1. IrSi (iridium monosilicide) (space group Pnma, #62), Ar bound to the Si vacancy, Ar adjacent to 6 Ir and 2 Si: PBEsol on rescaled r2SCAN geometries (remark: not checked against measurements; the small cell strains the interstitial, raising its energy) interstitial Ar–vacancy binding energy without zero-point correction (positive = attractive) 3.45 eV, vacancy trap binding energy for the argon interstitial (attraction positive, r2SCAN ZPVE included) 3.45 eV
2. WN (tungsten mononitride) (space group Pm3̄m, #221), Ar bound to the W vacancy, Ar environment: 3 W + 7 N, off-lattice host N: PBEsol on rescaled r2SCAN geometries (remark: not checked against measurements; the lowest interstitial has a host atom off its site, which may take a high barrier to reach; in the undisturbed crystal it would dissolve less, bind to vacancies much more strongly and perhaps move faster; the small cell strains the interstitial, raising its energy) interstitial Ar–vacancy binding energy without zero-point correction (positive = attractive) 5.70 eV, vacancy trap binding energy for the argon interstitial (attraction positive, r2SCAN ZPVE included) 5.70 eV